According to PBEsol, ScAlNAs (R3m, rhombohedral) has a density ρ of 3.803 g/cm^3, a mean distance to the closest neighbouring atom of 2.139 angstrom, a unit cell dimension a of 3.587 angstrom, a lattice parameter c of 37.82 angstrom and a mean distance between the Sc site and its first-shell neighbors of 2.136 angstrom.